Calculated properties

Q: What does r2SCAN+SOC give for the (112̄0) face of Ta₃Cu₂Al₃ [P3m1, #156] (10.9 Å thick) (remark: doubtful: it includes the strain energy of another functional's geometry)?
A: The surface energy γ is 1.80 J/m^2.

Q: What does SevenNet-0 (machine-learned potential) give for the (010) face of AgCu₂GaS₄ [Pmn2₁, #31] (12.7 Å thick)?
A: The surface energy γ is 0.39 J/m^2.

Q: What does LDA give for the (001) surface of PbBiO2F [P21/m] (14.4 Å film) (remark: doubtful: it includes the strain energy of another functional's geometry)?
A: The surface energy γ is 0.59 J/m^2.

Q: What does PBEsol give for the (010) face of CaZnAs [C2/m, #12] (12.6 Å thick)?
A: The surface energy γ is 0.72 J/m^2.

Task: estimate the r²SCAN result for the (100) face of K₂PtH₄ [P4₂/mnm, #136] (13.9 Å thick).
Answer: surface energy γ 0.25 J/m^2

Task: estimate the HSE06 result for the (0001) face of MoPt₃Pd₃ [P6₃/m, #176] (11.2 Å thick) (remark: doubtful: it includes the strain energy of another functional's geometry).
Answer: surface energy γ 1.76 J/m^2

Task: estimate the HSE06 result for the (110) face of TiTa₈ [I4/mmm, #139] (13.9 Å thick) (remark: doubtful: it includes the strain energy of another functional's geometry).
Answer: surface energy γ 2.58 J/m^2

Experiment gives Cu0.2Au0.8 (alloy) a mean surface energy of 1.14 J/m² (1123 K).
Task: estimate the r²SCAN result for the (110) face of Au₄Cu [I4/mmm, #139] (8.1 Å thick).
Answer: surface energy γ 1.16 J/m^2

Task: estimate the PET-OMat-S (machine-learned potential) result for the (110) face of Ba₄Mg₅Y [P4/mmm, #123] (5.8 Å thick).
Answer: surface energy γ 0.35 J/m^2

Q: What does r2SCAN+SOC give for the (100) surface of In2Te [Cmcm] (4.3 Å film) (remark: doubtful: it includes the strain energy of another functional's geometry)?
A: The surface energy γ is 0.31 J/m^2.

Q: What does PBEsol give for the (100) face of Ga₃Al₂As₅ [I4̄m2, #119] (6.0 Å thick)?
A: The surface energy γ is 0.79 J/m^2.

Q: What does HSE06 give for the (001) face of TiNb₄C₄ [I4/m, #87] (4.4 Å thick) (remark: doubtful: it includes the strain energy of another functional's geometry)?
A: The surface energy γ is 2.01 J/m^2.

Q: What does r2SCAN+rVV10 give for the (100) surface of SrCo2N2 [I4/mcm] (12.0 Å film)?
A: The surface energy γ is 2.32 J/m^2.

Task: estimate the PET-OMat-S (machine-learned potential) result for the (110) face of HgZn₂S₃ [P2₁, #4] (11.4 Å thick).
Answer: surface energy γ 0.24 J/m^2

Task: estimate the MACE-MPA-0 (machine-learned potential) result for the (110) face of ZrV₄Ru₅ [P4/mmm, #123] (8.4 Å thick).
Answer: surface energy γ 2.07 J/m^2

Q: What does BEEF-vdW give for the (100) face of CaCo₂P₂ [P4/nmm, #129] (11.5 Å thick) (remark: doubtful: it includes the strain energy of another functional's geometry)?
A: The surface energy γ is 1.06 J/m^2.

Q: What does EAM (force field) give for the (11-20) surface of FeCo3Ni2 [P3m1] (7.4 Å film)?
A: The surface energy γ is 2.12 J/m^2.

Task: estimate the LDA result for the (110) face of CaZrIr₂ [P4/mmm, #123] (4.5 Å thick) (remark: doubtful: it includes the strain energy of another functional's geometry).
Answer: surface energy γ 1.81 J/m^2

Q: What does LDA give for the (112̄0) face of Ga₃Al₂P₃Sb₂ [R3m, #160] (6.1 Å thick) (remark: doubtful: it includes the strain energy of another functional's geometry)?
A: The surface energy γ is 0.79 J/m^2.

Task: estimate the r²SCAN result for the (112̄0) face of Sc₄Pt₃Ga [R3̄m, #166] (4.6 Å thick).
Answer: surface energy γ 1.24 J/m^2

Q: What does N12-SX give for the (010) face of Mg₃SSe₂ [Cc, #9] (12.4 Å thick) (remark: doubtful: it includes the strain energy of another functional's geometry)?
A: The surface energy γ is 0.54 J/m^2.

Q: What does HSE06 give for the (100) face of RhAu₄ [I4/m, #87] (9.5 Å thick) (remark: doubtful: it includes the strain energy of another functional's geometry)?
A: The surface energy γ is 1.46 J/m^2.

Q: What does PBEsol give for the (112̄0) face of CdHg₄Se₂Te₃ [R3m, #160] (4.5 Å thick)?
A: The surface energy γ is 0.15 J/m^2.

Task: estimate the r2SCAN+rVV10 result for the (001) surface of Hf3CoGe2 [Pnma] (15.4 Å film) (remark: doubtful: it includes the strain energy of another functional's geometry).
Answer: surface energy γ 2.16 J/m^2